Computed values

[scalar-relativistic r2SCAN] neutral B atom interacting with a neutral Zr atom in vacuum, lowest state found, V(r)/(Z_1Z_2e²/4πε_0r) (remark: not checked against measurements; r2SCAN's free Zr atom has a configuration that isn't the lowest in CCSD(T)): screening function Φ(R = 1.3 Å) = 0.00285, screening function Φ(R = 1.4 Å) = 0.00134, screening function Φ(R = 1.5 Å) = 0.000250, screening function Φ(R = 1.6 Å) = -0.000517, screening function Φ(R = 1.8 Å) = -0.00141
[r2SCAN on r2SCAN+rVV10 geometries] amorphous SiO2 with 4.1 OH per nm², C atom (in a molecule with no bond to the surface; bonded to 2 H, N and C; one of 4 alike) of intact adsorbed Zr(NEtMe)4, coverage 0.69 per nm² (remark: one small patch, and a learned potential made the glass; the surface is metastable, as it has a lower form; at best metastable, as a reacted form is lower): ground-state q_Bader(C) = 0.37 e, atoms-in-molecules (AIM) charge on C with the core vacancy present and its charge counted = -0.76 e, gain in QTAIM electron population of the adsorbate due to the core hole (exaggerates the charge transfer) = 0.07, spread of initial-state C 1s binding-energy shifts over like sites (maximum minus minimum) = 0.32 eV
[rev-vdW-DF2] C6H6 adsorbed on Si-terminated hexagonal MoSi2(10-11) (remark: this method missed its lab check): ΔE_ads (negative for stable adsorption) = -0.49 eV, E_form using CH4 gas and H2 gas as references = 5.87 eV
[HSE06] m-zirconium oxide, tin atom occupying a zirconium lattice site (Sn_{Zr}), charge +1, spin 1/2, about C1 symmetry, nucleus: O with 3 Zr at 2.05 to 2.22 Å, 2.65 Å from the atom with the most spin: p-orbital spin population in the atom's PAW sphere = 0.074 electrons
[ωB97X-D3(BJ)] gaseous LaH(OMe)2⁻, doublet, anion of: hydridodimethoxolanthanum: zero point energy (ZPE) = 2.298 eV
[r2SCAN+rVV10] monoclinic ZrO2, space group P21/c, with Ti substituted on 6.25% of the cation sublattice, on a (001) polar-phase template at -3% epitaxial strain, in its own energetically favored orientation, one Zr30Ti2O64 quasirandom configuration: average Bader charge of Ti = 2.35 e, average Bader charge of Zr = 2.67 e, average Bader charge of O = -1.33 e
[PBEsol] Al substituting for Si at the coincidence interface of C54 TiSi2(001) with Si-terminated 3C-SiC(111), 1 solute per 0.59 nm², 3:7 surface-cell coincidence, twist 10.7°, SiC strain 1.6% and 1%, axes set so that a < b < c (remark: the same calculation in r2SCAN missed its lab check; an idealized interface, with no sites tried inside the SiC; includes a transfer of charge that parted faces wouldn't have): Rice-Wang change in work of separation per solute atom, solute on the SiC fracture surface (negative if embrittling) = -0.46 eV
[rev-vdW-DF2] pseudomorphic Zn on clean Ti-terminated TiN(111) (remark: the same calculation in r2SCAN+rVV10 missed its lab check on wetting; the slab's magnetism may be an artefact): incremental formation energy per atom of layer 1 vs. unstrained bulk metal (negative values indicate wetting) = -0.78 eV, per-atom energy of added monolayer 2 with the unstrained bulk metal as zero = -0.03 eV, per-atom energy of added monolayer 3 with the unstrained bulk metal as zero = 0.01 eV, excess surface energy of the monolayer-covered substrate over the bare substrate, bulk-metal reference = -1.61 J m⁻², E_b(1 ML) = (E_slab + N E_atom − E_ML/slab)/N = 1.88 eV
[rev-vdW-DF2] Al(CH3)I2* → Al(CH3)I* + I* on the Al-terminated θ-CuAl2(001) surface (remark: this method missed its lab check): E_a from the adsorbed reactant = 0.20 eV, saddle-point energy with respect to the gaseous reactant = -1.74 eV
[HSE06] c-elemental silicon, interstitial chromium adjacent to substitutional aluminum (Cr_{i}–Al_{Si}), charge +1, spin 2, about Cs symmetry, nucleus: Si with 3 Si at 2.35 to 2.37 Å, 1 Al at 2.55 Å and 1 Cr at 2.65 Å, 2.65 Å from the atom with the most spin, mean of 2 alike (remark: the isotropic part lacks core polarization): eigenvalue of A(²⁹Si) closest to zero = 3.75 MHz, ²⁹Si A-tensor principal component of second-largest magnitude = 7.59 MHz, ²⁹Si A-tensor eigenvalue of greatest magnitude = 12.7 MHz
[r²SCAN] germanium-I, substitutional phosphorus (P_{Ge}), at the measured lattice, charge +1, Td symmetry, local vibrational mode: the only one, 3-fold degenerate: vibrational frequency in the harmonic approximation = 337 cm⁻¹, harmonic wavenumber for a supercell of 64 lattice sites with single-k-point sampling = 336 cm⁻¹
[rev-vdW-DF2] bilayer of MoSSe (Se-Mo-S from the bottom) on MoSSe (S-Mo-Se from the bottom) in AbA CbC stacking, stacking sequence read from the bottom up, capital letters denote anions (remark: not checked against measurements): rigid-layer shear mode frequency = 11.6 cm⁻¹, interlayer breathing frequency ω_LB in the rigid-layer model = 29.4 cm⁻¹
[HISS] an S vacancy near the interface of h-BN on monolayer MoS2, 1.5 Å into the monolayer MoS2 from interface 2, at a site bonded to 3 Mo (remark: one site in one model; one charge is only metastable; not converged with the cell's size; a broken-symmetry spin state; the same calculation in HSE06 missed its lab check): (-1/-2) charge transition level above the VBM of monolayer MoS2 = 2.16 eV
[r²SCAN] a-InZnO (In:Zn = 1:1), O atom (bonded to 1 In and 4 Zn; 3.71 Å from the defect) at interstitial H (charge -1; as H on metal; nearest metals Zn at 1.7 Å, Zn at 1.8 Å, In at 2.8 Å, Zn at 2.9 Å and Zn at 3.1 Å) (remark: not checked against measurements; a learned potential made the glass; usually not the lowest form at this charge; without the cell's charged background, about 0.2 eV higher per unit of positive charge; with the core hole its sign may differ): initial-state O 1s core-level shift (CLS) from the mean O binding energy in the defect-free film = -0.39 eV, O 1s binding energy shift in the initial-state approximation, relative to the same atom without the defect = -0.02 eV
[r²SCAN] S_Ru substitution at the Σ3 (112)[1-10] STGB in CsCl-type RuAl, solute coverage 1.15 atoms/nm² (remark: not checked against measurements): segregation energy relative to the equivalent site in bulk RuAl (negative if bound), most stable site = -0.97 eV
[r2SCAN+rVV10] RuO2/AlN/RuO2 stack in short circuit ((0001)-oriented wurtzite film, O-terminated (100) electrodes), 8 cation planes thick, rutile RuO2 strained to fit the film, single domain, at the interface that the polarization points away from (remark: not checked against measurements; an electrode reconstructed; an interface reacted): N_contacts/A for Al(film)–Ru(electrode) = 6.0 per nm², smallest interatomic separation between film-side Al and electrode-side Ru = 2.83 Å, average Al(film)–Ru(electrode) contact distance = 3.11 Å
[binary-encounter-Bethe (BEB) theory on Hartree-Fock orbitals with an ωB97M-V threshold] gaseous GeHBr3, name: tribromogermane (remark: not checked against measurements): electron-impact total ionization cross section (TICS) at 12 eV = 0.270 Å², electron-impact total ionization cross section (TICS) at 15 eV = 2.52 Å², electron-impact total ionization cross section (TICS) at 20 eV = 6.48 Å², electron-impact total ionization cross section (TICS) at 30 eV = 11.2 Å², electron-impact total ionization cross section (TICS) at 50 eV = 14.4 Å², electron-impact total ionization cross section (TICS) at 70 eV = 14.7 Å²
[rev-vdW-DF2] elementary step RuHF4* + H* → RuF4* + H2* on Ru(0001) (remark: a much lower path may exist; DFT didn't follow the whole path): d(Ru–H) at the transition state for the bond being cleaved = 1.70 Å, H–H distance of the newly forming bond in the transition structure = 2.66 Å, magnitude of the imaginary frequency at the transition state in the rigid-slab approximation = 550 cm⁻¹, net charge on the adsorbate at the saddle point (Bader partitioning) = -1.52 e, ΔE_ZPE‡ for the forward reaction = 0.03 eV
[B3LYP-D4/C-PCM with no outer waters] [Fe(NO3)3(H2O)2] dissolved in water, pentagonal bipyramidal, sextet, ligand bound by 5 O; ligand, in any protonation state: nitrate: largest harmonic vibrational wave number ν̃ = 3795 cm⁻¹
[HSE06 on r2SCAN geometries] a-InGaO (In:Ga = 3:1), H atom (of a hydroxyl; nearest O at 0.980 and 2.12 Å; its O has Ga at 1.93 Å (which has 4 O), In at 2.23 Å (6 O)) at interstitial H (charge +1; as a hydroxyl; nearest metals Ga at 2.5 Å, In at 2.7 Å, Ga at 2.9 Å, Ga at 3.2 Å and In at 3.2 Å) (remark: such values missed their lab check, which had only other elements; a learned potential made the glass): ²H quadrupole coupling C_Q (eQV_zz/h) = 0.253 MHz, asymmetry parameter η of the electric field gradient tensor = 0.05
[LAK on r2SCAN geometries] a-GaZnO (Ga:Zn = 1:2), O atom (neighbours Ga at 1.83 Å (which has 3 O), Ga at 1.85 Å (4 O), Zn at 1.92 Å (4 O); 2.79 Å from the defect) at an O vacancy (charge +1; the missing O was bonded to 1 Ga and 3 Zn; nearest metals Ga at 1.6 Å, Zn at 2.0 Å, Zn at 2.2 Å, Zn at 2.3 Å and Zn at 3.2 Å) (remark: a learned potential made the glass; this form is never the stable one in HSE06): s contribution to the local spin moment in the PAW sphere = 0.007 electrons, p-orbital spin population in the atom's PAW sphere = 0.042 electrons
[r²SCAN] PdSbTe (space group P213), r2SCAN structure: average Fermi velocity = 5.68 ×10⁵ m/s
[CCSD(T)//ωB97X-D3(BJ)] CrBr3⁺ + O + 2e⁻ channel in electron ionization of gaseous CrOBr3 (remark: not checked against measurements; some of this molecule's thresholds have a large triples correction; a ground state's spin is unsure): thermochemical threshold at 0 K = 14.14 eV
[scalar-relativistic r2SCAN] neutral As atom interacting with a neutral Bi atom in vacuum, lowest state found, a positive value means Bi is the positive end of the dipole: electric dipole moment μ(r = 0.35 Å) = -3.94 D, electric dipole moment μ(r = 0.4 Å) = -2.96 D, electric dipole moment μ(r = 0.45 Å) = 0.32 D, electric dipole moment μ(r = 0.5 Å) = 3.93 D, electric dipole moment μ(r = 0.6 Å) = 2.21 D, electric dipole moment μ(r = 0.7 Å) = -1.85 D